crystal; system; method; remark; result
N2 adsorbed on Si-terminated TaSi2(10-12); -; optB88-vdW//rev-vdW-DF2; the same calculation in rev-vdW-DF2 missed its lab check; "adsorption energy (negative if bound) -0.39 eV; formation energy (against NH3(g) and H2(g)) 1.16 eV"
AlMe3 adsorbed on AlN(0001), with NH2 on three in four of the top Al atoms and NH3 on the rest; coverage 1.00 per nm², intact; RPBE-D3//r2SCAN+rVV10; "not checked against measurements; the slab has an unscreened polarization field; counts from the monomer, though the vapour can be largely dimers"; adsorption energy (negative if bound) -1.02 eV
SiMe2(NMe2)2 adsorbed on hydroxylated hexagonal La2O3(0001), with 10.0 OH per nm²; coverage 0.83 per nm², intact; RPBE-D3//r2SCAN+rVV10; "not checked against measurements; one of several forms of this termination; the surface is metastable, as it has a lower form"; adsorption energy (negative if bound) -1.01 eV
SiMe2(NMe2)2 adsorbed on Ru(0001), with a quarter layer of O in hcp hollows (2×2); coverage 0.99 per nm², intact; rev-vdW-DF2; not checked against measurements; adsorption energy (negative if bound) -1.30 eV
OsCp2 adsorbed on hydroxylated α-Al2O3(0001), with 15.3 bridging OH per nm²; coverage 0.73 per nm², intact; ωB97M-V//r2SCAN+rVV10; not checked against measurements; adsorption energy (negative if bound) -0.93 eV
TiBr4 on trimethylsilylated α-cristobalite SiO2(101) (2.4 OSiMe3 and 2.4 OH per nm²); coverage 0.61 per nm², intact; RPBE-D3//r2SCAN+rVV10; "not checked against measurements; distant slab atoms move, so it may depend on the cell's size; one of several forms of this termination"; adsorption energy (negative if bound) -0.33 eV
Rh(acac)(cod) adsorbed on Rh(111) precovered with 1.3 acac per nm²; 1.57 nm² cell, acac: acetylacetonate, cod: 1,5-cyclooctadiene; rev-vdW-DF2; this method missed its lab check on clean surfaces; "adsorption energy (negative if bound) -2.37 eV; change in adsorption energy from the clean surface (positive if weaker) 0.32 eV"
HF adsorbed on Si(100)-(2×1), with one Cl on each dimer atom; coverage 0.85 per nm², intact; ωB97M-V//r2SCAN+rVV10; not checked against measurements; adsorption energy (negative if bound) -0.30 eV
MoOCl4 adsorbed on TiN(111), with a full layer of O in the places of the next N, and H on one O in three; coverage 1.08 per nm², intact; r2SCAN+rVV10; "not checked against measurements; an idealized termination; a bond of the surface opens"; adsorption energy (negative if bound) -2.18 eV
HfCp2Me2 adsorbed on bare monoclinic WO3(001); coverage 0.92 per nm², intact; HSE06-D3//r2SCAN+rVV10; "not checked against measurements; at best metastable, as a reacted form is lower in r2SCAN+rVV10"; adsorption energy (negative if bound) -1.32 eV
acetylacetone (enol) adsorbed on fluorinated rutile TiO2(110), with 5.2 terminal F and 5.2 bridging F per nm²; coverage 0.87 per nm², intact; r2SCAN+rVV10; "not checked against measurements; the gap nearly closes, so it's sensitive to the cell and method; depends on the slab's thickness; the surface is metastable, as it has a lower form"; adsorption energy (negative if bound) -0.57 eV
Mo(CO)6 adsorbate on the clean (110) surface of tungsten; coverage 0.88 per nm², intact; rev-vdW-DF2; "the same calculation in r2SCAN+rVV10 missed its lab check; at best metastable, as a reacted form is lower in r2SCAN+rVV10"; adsorption energy (negative if bound) -4.55 eV
SiH3I adsorbed on the Si-terminated C54 TiSi2(111) surface; -; RPBE//rev-vdW-DF2; "the same calculation in rev-vdW-DF2 missed its lab check; a pose with a barely broken bond is lower; some starts fell apart, so it may be short-lived"; "adsorption energy (negative if bound) 0.16 eV; formation energy (against SiH4(g), HI(g) and H2(g)) -0.46 eV"
O2 adsorbed on Si-terminated tetragonal MoSi2(112) precovered with 12.1 O per nm²; 1.24 nm² cell; optB88-vdW//rev-vdW-DF2; "the same calculation in rev-vdW-DF2 missed its lab check on clean surfaces; the surface itself rearranges; it may split as it lands; the layer has a lower arrangement that the search missed; may include a further rebuilding of the surface"; adsorption energy (negative if bound) -3.19 eV
Mo(CH2CHCH2)Cp(CO)2 adsorbed on Mo(110) precovered with 4.6 NH per nm²; 1.75 nm² cell; r2SCAN+rVV10//rev-vdW-DF2; the same calculation in rev-vdW-DF2 missed its lab check on clean surfaces; adsorption energy (negative if bound) -5.25 eV
HfCl4 on fluorinated monoclinic HfO2(001) with F_br at 7.6 nm⁻²; coverage 0.95 per nm², intact; RPA@PBEsol//r2SCAN+rVV10; "not checked against measurements; one of several forms of this termination; the surface is metastable, as it has a lower form"; adsorption energy (negative if bound) -2.36 eV
N(CH3)3_ads on nickel (111); -; r2SCAN+rVV10//rev-vdW-DF2; the same calculation in rev-vdW-DF2 missed its lab check; "adsorption energy (negative if bound) -1.29 eV; formation energy (against CH4(g), NH3(g) and H2(g)) 1.67 eV"
BH2OC(CH3)(CHC(CH3)(O)) on Ir(211); -; rev-vdW-DF2; "this method missed its lab check; a bond is so stretched that an adsorbate may be little more than its pieces; some starts fell apart, so it may be short-lived"; "adsorption energy (negative if bound) -2.70 eV; formation energy (against BH3(g), H2O(g), CH4(g) and H2(g)) 0.86 eV"
N2O/β-Si3N4(0001) (clean surface); coverage 0.67 per nm², intact; rev-vdW-DF2//r2SCAN+rVV10; "not checked against measurements; the surface is metastable, as it has a lower form"; adsorption energy (negative if bound) -2.42 eV
HBr adsorbed on Al/Sc-terminated Al3Sc(111); -; optB88-vdW//rev-vdW-DF2; "the same calculation in rev-vdW-DF2 missed its lab check; some starts fell apart, so it may be short-lived"; adsorption energy (negative if bound) -0.43 eV
H2S adsorbed on 4H-SiC(0001) with monolayer OH termination of the top Si atoms; coverage 1.02 per nm², intact; ωB97M-V//r2SCAN+rVV10; "not checked against measurements; an idealized termination"; adsorption energy (negative if bound) -0.22 eV
HI adsorbed on Cu(111); -; RPBE//rev-vdW-DF2; the same calculation in rev-vdW-DF2 missed its lab check; adsorption energy (negative if bound) 0.16 eV
trisilylamine adsorbed on Si0.5Ge0.5(100)-(2×1), with one Cl on each dimer atom; coverage 0.82 per nm², intact; HSE06-D3//r2SCAN+rVV10; "not checked against measurements; one random arrangement of the alloy; at best metastable, as a reacted form is lower in r2SCAN+rVV10"; adsorption energy (negative if bound) -0.45 eV
Al(CH3CH(CH2)CH3)F2 adsorbed on Al-terminated γ-TiAl(110); -; RPBE//rev-vdW-DF2; the same calculation in rev-vdW-DF2 missed its lab check; "adsorption energy (negative if bound) -1.16 eV; formation energy (against Al(s), CH4(g), HF(g) and H2(g)) -0.55 eV"